{"formula": "quartz (silicon dioxide)", "sg": "P3221", "case": "B–Ga defect pair (B_Si–Ga_Si), charge -1, spin 1/2, about C1 symmetry, nucleus: O with 1 B at 1.53 Å and 1 Ga at 1.91 Å, with the most spin", "xc": "hybrid DFT (HSE06)", "isotropic part of the ¹⁷O hyperfine tensor [MHz]": -53.5, "b(¹⁷O) in A∥ = a + 2b [MHz]": -131, "¹⁷O nuclear quadrupole coupling e²Qq/h [MHz]": -13.2, "EFG asymmetry parameter η": 0.69, "net spin within the atom's Voronoi cell [electrons]": 0.865, "s-projected spin magnetization within the atom's PAW sphere [electrons]": 0.013}
{"formula": "monoclinic hafnia", "sg": "P21/c", "case": "Al at the Hf position (Al_Hf), charge +1, spin 1, about C1 symmetry, nucleus: O with 3 Hf at 2.03 to 2.18 Å, 2.71 Å from the atom with the most spin", "xc": "PBEsol on HSE06 geometries", "remark": "a lower, rearranged state exists", "isotropic part of the ¹⁷O hyperfine tensor [MHz]": -3.99, "b(¹⁷O) in A∥ = a + 2b [MHz]": -6.66, "net spin within the atom's Voronoi cell [electrons]": 0.087}
{"formula": "zincite (zinc(II) oxide)", "case": "As at the O position (As_O), charge 0, spin 1/2, about Cs symmetry, nucleus: O with 4 Zn at 1.97 to 1.98 Å, 3.21 Å from the atom with the most spin", "xc": "hybrid DFT (HSE06)", "isotropic part of the ¹⁷O hyperfine tensor [MHz]": -29.0, "b(¹⁷O) in A∥ = a + 2b [MHz]": -9.41, "¹⁷O nuclear quadrupole coupling e²Qq/h [MHz]": -0.99, "EFG asymmetry parameter η": 0.06, "net spin within the atom's Voronoi cell [electrons]": 0.061, "s-projected spin magnetization within the atom's PAW sphere [electrons]": 0.004}
{"formula": "InGaZnO4 (IGZO)", "sg": "P2/m", "case": "Mg–O defect pair (Mg_Zn–O_i), Ga and Zn ordered in rows, charge +1, spin 1/2, about Cs symmetry, nucleus: O with 2 Ga at 1.86 to 2.14 Å, 1 Mg at 1.97 Å and 1 Zn at 1.98 Å, 2.58 Å from the atom with the most spin, mean of 2 alike", "xc": "r2SCAN on HSE06 geometries", "remark": "in a test radical the isotropic part was over 25% off the all-electron value", "isotropic part of the ¹⁷O hyperfine tensor [MHz]": -8.54, "b(¹⁷O) in A∥ = a + 2b [MHz]": -8.21}
{"formula": "sinoite (disilicon dinitride oxide)", "case": "C at the N position (C_N), charge 0, spin 1/2, about C1 symmetry, nucleus: O with 2 Si at 1.62 to 1.63 Å, 2.82 Å from the atom with the most spin", "xc": "PBEsol on HSE06 geometries", "isotropic part of the ¹⁷O hyperfine tensor [MHz]": -4.39, "b(¹⁷O) in A∥ = a + 2b [MHz]": -4.00, "¹⁷O nuclear quadrupole coupling e²Qq/h [MHz]": -4.85, "net spin within the atom's Voronoi cell [electrons]": 0.025}
{"formula": "monoclinic ZrO2", "sg": "P21/c", "case": "interstitial H, charge 0, spin 1/2, about C1 symmetry, nucleus: O with 4 Zr at 2.15 to 2.29 Å, 2.15 Å from the atom with the most spin", "xc": "PBEsol on HSE06 geometries", "remark": "this charge is never the stable one", "isotropic part of the ¹⁷O hyperfine tensor [MHz]": 1.66, "b(¹⁷O) in A∥ = a + 2b [MHz]": -5.50, "net spin within the atom's Voronoi cell [electrons]": 0.065}
{"formula": "ordered Hf0.5Zr0.5O2", "sg": "Pc", "case": "N at the O position (N_O), polar orthorhombic phase, Hf and Zr in alternate (001) planes, charge 0, spin 1/2, on the O site with 2 Hf and 1 Zr at a mean 2.11 Å, about C1 symmetry, nucleus: O with 2 Zr at 2.13 to 2.26 Å and 2 Hf at 2.14 to 2.24 Å, 2.78 Å from the atom with the most spin", "xc": "r2SCAN on HSE06 geometries", "remark": "this charge is never the stable one; in a test radical the isotropic part was over 25% off the all-electron value", "isotropic part of the ¹⁷O hyperfine tensor [MHz]": -12.7, "b(¹⁷O) in A∥ = a + 2b [MHz]": -4.77}
{"formula": "sapphire (aluminum oxide)", "case": "vacant Al site (Va_Al), charge +1, spin 1, about C1 symmetry, nucleus: O with 3 Al at 1.87 to 1.93 Å, with the most spin, mean of 2 alike", "xc": "r2SCAN on HSE06 geometries", "remark": "the state is in doubt; in a test radical the isotropic part was over 25% off the all-electron value", "isotropic part of the ¹⁷O hyperfine tensor [MHz]": -45.8, "b(¹⁷O) in A∥ = a + 2b [MHz]": -55.6}
{"formula": "β-gallium(III) oxide", "case": "As at the O position (As_O), charge +2, spin 1/2, on the O site with 3 Ga at a mean 1.91 Å, about C1 symmetry, nucleus: O with 4 Ga at 1.89 to 2.14 Å, 3.03 Å from the atom with the most spin", "xc": "DD-PBE0 on HSE06 geometries", "remark": "this charge is never the stable one", "isotropic part of the ¹⁷O hyperfine tensor [MHz]": -16.6, "b(¹⁷O) in A∥ = a + 2b [MHz]": -5.49, "¹⁷O nuclear quadrupole coupling e²Qq/h [MHz]": -2.67, "net spin within the atom's Voronoi cell [electrons]": 0.035}
{"formula": "MgO (magnesia)", "sg": "Fm-3m", "case": "P at the O position (P_O), charge +2, spin 1/2, about C2 symmetry, nucleus: O with 6 Mg at 1.94 to 2.14 Å, 3.15 Å from the atom with the most spin, mean of 2 alike", "xc": "r2SCAN on HSE06 geometries", "remark": "this charge is never the stable one; in a test radical the isotropic part was over 25% off the all-electron value", "isotropic part of the ¹⁷O hyperfine tensor [MHz]": 1.91, "b(¹⁷O) in A∥ = a + 2b [MHz]": 0.07}
{"formula": "rutile titania", "case": "Al–vacancy defect pair (Al_Ti–Va_O), charge +2, spin 1/2, about C1 symmetry, nucleus: O with 2 Ti at 1.86 to 2.12 Å and 1 Al at 1.89 Å, 2.58 Å from the atom with the most spin", "xc": "r2SCAN on HSE06 geometries", "remark": "in a test radical the isotropic part was over 25% off the all-electron value", "isotropic part of the ¹⁷O hyperfine tensor [MHz]": -9.45, "b(¹⁷O) in A∥ = a + 2b [MHz]": -6.83}
{"formula": "bixbyite indium(III) oxide", "sg": "Ia-3", "case": "Si–O defect pair (Si_In–O_i), charge 0, spin 1/2, on the In site with 6 O at a mean 2.19 Å, about C1 symmetry, nucleus: O with 1 Si at 1.62 Å and 1 In at 2.47 Å, part of the defect, 2.09 Å from the atom with the most spin", "xc": "PBEsol on HSE06 geometries", "remark": "this charge is never the stable one", "isotropic part of the ¹⁷O hyperfine tensor [MHz]": -111, "b(¹⁷O) in A∥ = a + 2b [MHz]": -50.4, "net spin within the atom's Voronoi cell [electrons]": 0.317}